Simulation summary

| compound | symmetry | case | method | remark | result |
|---|---|---|---|---|---|
| Co | P6_3/mmc | Zr_Co at a basal <a>-type edge dislocation, b = 1/3⟨11-20⟩, ξ ∥ ⟨1-100⟩, gliding on (0001), periodic images of the defect 8.7 Å apart along the line | r2SCAN on RPBE geometries | this method missed its lab check in other metals; this method wrongly puts fcc cobalt below hcp | binding energy to the dislocation (positive = attractive) 0.71 eV |
| GaAs | F-43m | As on Ga's site at the perfect screw dislocation, Burgers vector 1/2⟨110⟩, line along ⟨110⟩, core structure: glide set, reconstructed with a double period, one defect per 16.0 Å of line | r²SCAN | this method missed its lab check in Si | segregation energy to the dislocation with E_F at VBM + 0.14 eV, sign chosen so that positive means attraction 1.26 eV; segregation energy to the dislocation with E_F at VBM + 0.79 eV, sign chosen so that positive means attraction 1.68 eV |
| Ta | Im-3m | Nb substituting for Ta at a ⟨100⟩ edge dislocation, ⟨100⟩(011) slip system, dislocation line along ⟨011⟩, one defect every 9.3 Å along the dislocation | RPBE on PBEsol geometries | the same calculation in r2SCAN missed its lab check | binding energy to the dislocation (positive = attractive) 0.08 eV |
| Ge | Fd-3m | In_Ge at the perfect screw dislocation, Burgers vector 1/2⟨110⟩, line along ⟨110⟩, core structure: glide set, reconstructed with a double period, one defect per 16.1 Å of line | dielectric-dependent r2SCAN hybrid on r2SCAN geometries | the same calculation in r2SCAN missed its lab check in Si; the clean core has a lower form, which was corrected for; an electronic state is unsure | defect–dislocation binding energy for q = -1, positive for attraction 0.38 eV |
| GaSb | F-43m | Si on Sb's site at the Ga core of the 30° Shockley partial, Burgers vector 1/6⟨112⟩, line along ⟨110⟩, glide plane (111), core structure: glide set, with its core atoms paired along the line, one defect per 17.3 Å of line | dielectric-dependent r2SCAN hybrid on r2SCAN geometries | the same calculation in r2SCAN missed its lab check in Si; only the best place tried, as it's hardly bound or is repelled; includes the potential of a charged line, which depends on the cell; an electronic state is unsure | defect–dislocation binding energy for q = -1, positive for attraction -0.01 eV |
| AlAs | F-43m | C_As at the As core of the 30° Shockley partial dislocation, Burgers vector 1/6⟨112⟩, line along ⟨110⟩, glide plane (111), core structure: glide set, with its core atoms paired along the line, one defect per 16.1 Å of line | HSE06 on r2SCAN geometries | the same calculation in r2SCAN missed its lab check in Si; includes the potential of a charged line, which depends on the cell | defect–dislocation binding energy for q = -1, positive for attraction 0.63 eV |
| ZnS | F-43m | Mg_Zn at the perfect screw dislocation, Burgers vector 1/2⟨110⟩, line along ⟨110⟩, core structure: shuffle set, in the middle of a six-membered ring, one defect per 15.2 Å of line | r²SCAN | this method missed its lab check in Si | segregation energy to the dislocation with E_F at VBM + 0.12 eV, sign chosen so that positive means attraction 0.32 eV; segregation energy to the dislocation with E_F at VBM + 2.52 eV, sign chosen so that positive means attraction 0.32 eV |
| W | Im-3m | Y substituting for W at a ⟨100⟩ edge dislocation, ⟨100⟩(011) slip system, dislocation line along ⟨011⟩, one defect every 8.9 Å along the dislocation | RPBE on PBEsol geometries | the same calculation in r2SCAN missed its lab check | binding energy to the dislocation (positive = attractive) 2.89 eV |
| GaN | P6_3mc | Cr_Ga at an a-type edge threading dislocation, Burgers vector 1/3⟨11-20⟩, line along [0001], glide plane (1-100), core structure: 8 ring, one defect per 10.4 Å of line | r²SCAN | this method missed its lab check in Si; the clean core has a lower form, which was corrected for | dislocation binding energy with the Fermi level at the middle of the band gap, positive if attractive, defect charge +1 in the bulk and 0 at the dislocation core 0.81 eV; defect–dislocation binding energy for q = +1, positive for attraction 0.87 eV; defect–dislocation binding energy for q = 0, positive for attraction 1.44 eV |
| SiC | F-43m | W dopant on the Si sublattice at the C-core Lomer dislocation (pure edge), Burgers vector 1/2⟨110⟩, line along ⟨110⟩, glide plane (001), core structure: 5/7 ring, one defect per 12.3 Å of line | r²SCAN | this method missed its lab check in Si; may be much too strong, as the cell's other dislocations add to the shear; the crystal between the cell's cores is strongly sheared | defect–dislocation binding energy for q = +1, positive for attraction 1.13 eV; defect–dislocation binding energy for q = +2, positive for attraction 0.81 eV; defect–dislocation binding energy for q = 0, positive for attraction 1.69 eV |
| Si | Fd-3m | Cr_Si at the 90° Shockley partial, Burgers vector 1/6⟨112⟩, line along ⟨110⟩, glide plane (111), core structure: glide set, with the single-period reconstruction, one defect per 15.4 Å of line | r²SCAN | this method missed its lab check | segregation energy to the dislocation with E_F at VBM + 0.08 eV, sign chosen so that positive means attraction 1.02 eV; segregation energy to the dislocation with E_F at VBM + 0.59 eV, sign chosen so that positive means attraction 1.34 eV |
| CdTe | F-43m | Cd vacancy at the Cd core of the 30° Shockley partial, Burgers vector 1/6⟨112⟩, line along ⟨110⟩, glide plane (111), core structure: glide set, unreconstructed, one defect per 18.5 Å of line | HSE06 on r2SCAN geometries | the same calculation in r2SCAN missed its lab check in Si; includes the potential of a charged line, which depends on the cell | segregation energy to the dislocation with E_F at VBM + 0.38 eV, sign chosen so that positive means attraction 1.05 eV; segregation energy to the dislocation with E_F at VBM + 1.46 eV, sign chosen so that positive means attraction 1.37 eV |
| ZnO | P6_3mc | mercury on the zinc sublattice at a threading mixed dislocation with b = 1/3⟨11-23⟩, 1/3⟨11-23⟩ dislocation on (1-100), line parallel to [0001], energetically preferred core among those found, defect–defect distance along the line 10.4 Å | r²SCAN | this method missed its lab check in Si; may not be converged with the cell's size | segregation energy to the dislocation with E_F at VBM + 0.11 eV, sign chosen so that positive means attraction 0.82 eV; segregation energy to the dislocation with E_F at VBM + 1.19 eV, sign chosen so that positive means attraction 0.82 eV |
| BAs | F-43m | substitutional Ge on the As site at the B-core 30° Shockley partial, Burgers vector 1/6⟨112⟩, line along ⟨110⟩, glide plane (111), core structure: glide set, with its core atoms paired along the line, one defect per 13.5 Å of line | HSE06 on r2SCAN geometries | the same calculation in r2SCAN missed its lab check in Si; includes the potential of a charged line, which depends on the cell | segregation energy to the dislocation with E_F at VBM + 0.12 eV, sign chosen so that positive means attraction 0.11 eV; segregation energy to the dislocation with E_F at VBM + 1.16 eV, sign chosen so that positive means attraction -0.04 eV |
| GaP | F-43m | interstitial Zn at the core of the pure-edge Lomer dislocation with P core atoms, Burgers vector 1/2⟨110⟩, line along ⟨110⟩, glide plane (001), core structure: 5/7 ring, one defect per 15.4 Å of line | r²SCAN | this method missed its lab check in Si; may be much too strong, as the cell's other dislocations add to the shear; the crystal between the cell's cores is strongly sheared | dislocation binding energy with the Fermi level at the middle of the band gap, positive if attractive, defect charge +2 in the bulk and 0 at the dislocation core 1.67 eV; defect–dislocation binding energy for q = +2, positive for attraction 0.12 eV; defect–dislocation binding energy for q = 0, positive for attraction 1.72 eV |
| InP | F-43m | interstitial O at the P core of the 30° Shockley partial, Burgers vector 1/6⟨112⟩, line along ⟨110⟩, glide plane (111), core structure: glide set, with its core atoms paired along the line, one defect per 16.7 Å of line | r²SCAN | this method missed its lab check in Si | segregation energy to the dislocation with E_F at VBM + 0.49 eV, sign chosen so that positive means attraction 0.88 eV; segregation energy to the dislocation with E_F at VBM + 0.99 eV, sign chosen so that positive means attraction 1.29 eV |
| Nb | Im-3m | Nb-site Os impurity at the edge dislocation (b = 1/2⟨111⟩), Burgers vector b = 1/2⟨111⟩, ξ = ⟨112⟩, glide on (110), linear defect density of 1 per 8.0 Å | r2SCAN on PBEsol geometries | this method missed its lab check in other metals; only the best place tried, as it's hardly bound or is repelled | binding energy to the dislocation (positive = attractive) -0.04 eV |
| BN | F-43m | interstitial Mg at the perfect screw dislocation, b = 1/2⟨110⟩, ξ ∥ ⟨110⟩, lowest-energy core among those found, 10.2 Å of line per defect | dielectric-dependent r2SCAN hybrid on r2SCAN geometries | the same calculation in r2SCAN missed its lab check in Si | dislocation binding energy with the Fermi level at the middle of the band gap, positive if attractive, defect charge +2 in the bulk and 0 at the dislocation core 7.82 eV |
| AlN | P6_3mc | N_i at the core of the mixed threading dislocation with b = 1/3⟨11-23⟩, 1/3⟨11-23⟩ dislocation on (1-100), line parallel to [0001], energetically preferred core among those found, defect–defect distance along the line 10.0 Å | HSE06 on r2SCAN geometries | the same calculation in r2SCAN missed its lab check in Si; the core shifts or is rebuilt, so it depends on the defects' spacing; may not be converged with the cell's size | defect–dislocation binding energy for q = -1, positive for attraction 4.73 eV; defect–dislocation binding energy for q = +1, positive for attraction 3.62 eV; defect–dislocation binding energy for q = 0, positive for attraction 4.07 eV; defect–dislocation binding energy for q = -3, positive for attraction 6.91 eV |
| Al | Fm-3m | interstitial Al at the 1/2⟨110⟩ 60° dislocation, Burgers vector 1/2⟨110⟩, line along ⟨110⟩, glide plane (111), one defect per 8.5 Å of line | RPBE on PBEsol geometries | the same calculation in r2SCAN missed its lab check; may not be converged with the cell's size | binding energy to the dislocation (positive = attractive) 2.20 eV |
| Ir | Fm-3m | substitutional Re (Ir site) at the 1/2⟨110⟩ dislocation of 60° character, Burgers vector b = 1/2⟨110⟩, ξ = ⟨110⟩, glide on (111), linear defect density of 1 per 8.1 Å | GGA-PBEsol | the same calculation in r2SCAN missed its lab check in other metals | binding energy to the dislocation (positive = attractive) 0.23 eV |
| C | Fd-3m | Si on C's site at the Frank partial of interstitial type, Burgers vector 1/3⟨111⟩, line along ⟨110⟩, fault plane (111), core structure: 5/7 ring, with every atom fourfold, one defect per 10.1 Å of line | r²SCAN | this method missed its lab check in Si | defect–dislocation binding energy for q = 0, positive for attraction 3.38 eV |